{"compound": "In4GaAsSb4", "space_group": "Imm2", "system": "+0.8% biaxial strain in the (001) plane", "method": "DFT-r2SCAN", "remark": "doubtful", "energy relative to the unstrained cell [meV/atom]": 0.824}